First-principles data

Within RPBE on r2SCAN geometries, a beryllium atom occupying a boron lattice site in TaB2 (tantalum diboride) [P6/mmm] (remark: not checked against measurements) is found to have a Be impurity formation energy, referenced to bulk Be and bulk B of -0.27 eV.

Within RPBE, Nb_2 adsorbed on bare NiSi(010) in the Pnma setting with b as the shortest cell edge (most stable structure found, including reactions with the surface) (remark: the same calculation in r2SCAN+rVV10 missed its lab check; it reacts with the surface, and a lower structure may well be missing; the thin slab distorts; the surface is metastable, as it has a lower form) is found to have an E_form per atom (vs. bulk metal) of 0.25 eV and an E_bind per atom, free-atom reference (positive = stable) of 6.14 eV.

the gas-phase dissociative ionization e⁻ + Cu(acac)(NMe3) → Cu(NMe3)⁺ + acac + 2 e⁻ (acac: acetylacetonato) was studied in B2GP-PLYP-D3(BJ)//ωB97X-D3(BJ) (remark: not checked against measurements), where its thermodynamic energy threshold E_thr at 0 K equals 9.78 eV.

An ordered monolayer of the thiol C6HF5S (R-SH → RS* + H*, R = pentafluorophenyl, H* on a surface anion) on bare GaN(10-10) (2.43 molecules per nm², 2 per cell) was studied in rev-vdW-DF2 (remark: not checked against measurements), where its reaction energy per molecule relative to the uncoated surface and gas-phase molecules (negative = favorable) equals -3.09 eV and its area-normalized reaction energy with respect to the uncoated substrate and the vapor (negative values favorable) equals -7.5 eV/nm².

Within ωB97M-V/SMD//B3LYP-D4 with 12 explicit outer waters, the aqueous speciation reaction [TaO(OH)3(H2O)2] + C5H9NO4 = [Ta(C5H8NO4)(OH)4(H2O)] + H2O (ligand, in any protonation state: L-glutamate) (remark: not checked against measurements, and ωB97M-V/SMD's mean absolute error on binding constants is 2.5 log units) is found to have a log K value for the reaction at 25 °C of 1.4 and a ΔrG⦵(25 °C) of -7.9 kJ/mol.

the product complex (PC) for the ligand exchange RuCl4(g) + Al(C2H5)3(g) → Ru(C2H5)Cl3(g) + Al(C2H5)2Cl(g) (spin singlet) was studied in ωB97M-V//ωB97X-D3(BJ) (remark: not checked against measurements; a ground state's spin is unsure), where its H − H(separated reactants) at 298 K equals -271.9 kJ/mol.

the aqueous cleavage of the Sn-O bond of Sn(CH3)(OH)2-OSn(OH)2CH3 (a cluster model of a tin-oxo resist) by HF with H3O⁺ (3 further explicit waters, etchant at 1 mol/L, its parts already together, a path on which the metal first binds the new group) was studied in PBE0-D3(BJ)/SMD//B3LYP-D4 (remark: this method missed its lab check; the vibrations don't confirm a saddle; includes the metal's uptake of water; the metal may hold too few waters; forms with a further bridge, which can be much lower, were left out), where its Gibbs free energy of the first transition state (Sn-F bond formation and H transfer) relative to the separated reactants at 25 °C equals -32.7 kJ/mol.

a free-standing (111) slab of monoclinic (P21/c) Hf0.5Zr0.5O2 with 6 cation layers (Hf and Zr in alternate planes, bare, doped with 1 La for Hf and 1 interstitial H per 49 Å² cell, dopants in the middle layers) was studied in r2SCAN+rVV10 (remark: not checked against measurements; the k-mesh can miss a band edge), where its ionization energy of the surface with the higher vacuum level equals 7.12 eV, its IP (surface with the lower vacuum level) equals 7.08 eV, its higher-vacuum-level-side electron affinity equals 2.94 eV, its electron affinity of the surface with the lower vacuum level equals 2.90 eV and its calculated band-gap energy (counting any surface states) equals 4.18 eV.